Calculated properties

ScYO3 [R3c], -2.25% uniaxial strain along [0001]
functional: r2SCAN meta-GGA
mean strain normal to the load axis: 0.476 %

Al1 Mo2 N6 Zr3 [#156], -1.5% uniaxial strain along [0001]
functional: DFT (PBEsol)
mean strain normal to the load axis: 0.436 %

Cu2ZnSnSe4 [I-42m], -3% uniaxial strain along [001]
functional: DFT (PBEsol)
mean strain normal to the load axis: 1.213 %

Ag1 Cu7 O4 [#166], -1.5% uniaxial strain along [1-100]
functional: DFT (PBE)
mean strain normal to the load axis: 0.728 %

Si1 Th1 [#194], +3% uniaxial strain along [0001]
functional: DFT (PBEsol)
mean strain normal to the load axis: -0.434 %

C2 Nb1 Si1 [#156], -0.75% uniaxial strain along [1-100]
functional: DFT (PBEsol)
mean strain normal to the load axis: 0.182 %

ZrTiGe2 [R-3m], +1.6% uniaxial strain along [0001]
functional: DFT (PBE)
mean strain normal to the load axis: -0.673 %

Al4 Ni1 Pt3 [#146], +1% uniaxial strain along [1-100]
functional: DFT (PBEsol)
mean strain normal to the load axis: -0.317 %

2H-LiNbS2, -3.6% uniaxial strain along [11-20]
functional: DFT (PBEsol)
mean strain normal to the load axis: 0.827 %

2H-SiC [#186], -1.5% uniaxial strain along [0001]
functional: r2SCAN meta-GGA
mean strain normal to the load axis: 0.121 %

ordered WSe1.5Te0.5 [#156], -1.2% uniaxial strain along [1-100]
functional: rev-vdW-DF2
mean strain normal to the load axis: 0.229 %

As1 Ni1 Pd1 [#189], +2.4% uniaxial strain along [11-20]
functional: DFT (PBE)
mean strain normal to the load axis: -0.930 %

rhombohedral LaAlO3 [R-3c], +1.6% uniaxial strain along [1-100]
functional: DFT-LDA
mean strain normal to the load axis: -0.394 %

MgCd2ZnS4 [P3m1], -0.8% uniaxial strain along [11-20]
functional: DFT (PBEsol)
mean strain normal to the load axis: 0.275 %

ordered Ga0.5Al1.5O3 [#146], -1% uniaxial strain along [0001]
functional: DFT (PBE)
mean strain normal to the load axis: 0.195 %

Bi1 Na1 O6 Sr3 [#167], -1.2% uniaxial strain along [1-100]
functional: DFT (PBE)
mean strain normal to the load axis: 0.348 %

ordered ScIn0.5Ga0.5O3 [#146], -2.25% uniaxial strain along [11-20]
functional: DFT (PBE)
mean strain normal to the load axis: 0.794 %

ordered Sn0.125Si0.875C [#156], +3% uniaxial strain along [11-20]
functional: DFT (PBE)
mean strain normal to the load axis: -0.460 %

Pb3 S2 Se1 [#139], +0.5% uniaxial strain along [001]
functional: r2SCAN meta-GGA
mean strain normal to the load axis: -0.054 %

Ba2 Hf2 O5 S1 [#139], -2.25% uniaxial strain along [110]
functional: DFT (PBE)
mean strain normal to the load axis: 0.572 %

WC-type MoP, -1.6% uniaxial strain along [0001]
functional: DFT-LDA
mean strain normal to the load axis: 0.546 %

HfNb2V3N6 [P3m1], +2% uniaxial strain along [11-20]
functional: DFT (PBE)
mean strain normal to the load axis: -0.442 %

MoB [I41/amd], -1% uniaxial strain along [110]
functional: DFT (PBEsol)
mean strain normal to the load axis: 0.215 %

Pb3 Se4 Sn1 [#123], +2.4% uniaxial strain along [110]
functional: DFT (PBE)
mean strain normal to the load axis: -0.138 %

rhombohedral Sb, +1.5% uniaxial strain along [0001]
functional: DFT (PBE)
mean strain normal to the load axis: -0.259 %

CoCu [P63/mmc], +0.8% uniaxial strain along [1-100]
functional: DFT (PBEsol)
mean strain normal to the load axis: -0.251 %

Ruddlesden–Popper Sr3Co2O5Cl2, -0.75% uniaxial strain along [110]
functional: PBE+D3(BJ)
mean strain normal to the load axis: 0.233 %

Ge1 Sb2 Se1 Te3 [#160], +2.4% uniaxial strain along [0001]
functional: DFT (PBEsol)
mean strain normal to the load axis: -0.650 %

Cl4 Cs6 O1 [#167], -1.6% uniaxial strain along [11-20]
functional: DFT (PBEsol)
mean strain normal to the load axis: 0.418 %

Al1 Cu1 Pt2 [#123], +2.4% uniaxial strain along [001]
functional: DFT (PBEsol)
mean strain normal to the load axis: -0.863 %

Co1 Ni3 [#166], -1% uniaxial strain along [0001]
functional: DFT (PBEsol)
mean strain normal to the load axis: 0.218 %

SrCd2As2 [P-3m1], +2% uniaxial strain along [1-100]
functional: DFT (PBEsol)
mean strain normal to the load axis: -0.499 %